Compound & Symmetry & Case & Method & Remark & Net magnetic moment [μB per atom] \\
\hline
monoclinic Ni$_4$Pt$_2$Co$_3$ & C2/m & (110) surface plane, 9.7 Å film & DFT-HSE06 & doubtful: the cells may be in different spin or electronic states, so their differences needn't come from the stated change & 1.19 \\
orthorhombic Al$_5$Co$_6$Ge & Cmmm & (010) surface plane, 6.0 Å film & DFT-PBEsol & - & 0.00 \\
monoclinic chromium tetraphosphide & C2/c & (001) surface plane, 10.6 Å film & DFT-r2SCAN & doubtful & 0.20 \\
Mn$_2$CaNP & - & (100)-oriented slab, about 7 Å thick (on the ordered crystal's own axes), with Ni for the outermost Mn & DFT-r2SCAN & - & 0.34 \\
tetragonal Co$_4$Mn$_2$SiGe & P4/mmm & - & DFT-PBEsol & - & 1.25 \\
tetragonal VGeSb & P4/nmm & (100) surface plane, 3.6 Å film & DFT (LDA) & - & 0.61 \\
orthorhombic NiPt$_3$ & Pmmm & (110) surface plane, 6.6 Å film & HSE12 & - & 0.70 \\
tetragonal Pt$_2$MnTa & I4/mmm & (100) surface plane, 3.9 Å film & DFT-PBEsol & - & 1.03 \\
orthorhombic CrLaSe$_3$ & Pnma & (010) surface plane, 5.9 Å film & DFT-r2SCAN & - & 0.60 \\
orthorhombic Al$_6$Fe$_5$ & Immm & - & PBEsol+SOC & - & 0.38 \\
trigonal Ir$_2$SrBa$_3$O$_9$ & P$\bar{3}$m1 & - & DFT-PBEsol & - & 0.26 \\
monoclinic Cu$_2$USr$_2$S$_5$ & C2/m & (010) surface plane, 3.9 Å film & DFT-r2SCAN & - & 0.20 \\
Pt5Ni4 & C2/m & (001) surface, 7.6 Å film & DFT-r2SCAN & - & 0.60 \\
MgMnIn4Se8 & R3m & - & DFT-PBEsol & doubtful & 0.34 \\
trigonal Pt$_2$CoO$_6$ & P$\bar{3}$1m & - & DFT-r2SCAN & - & 0.56 \\
LaMn6Sn4Ge2 & P6/mmm & (10-11) surface, 4.1 Å film & DFT-PBEsol & - & 1.39 \\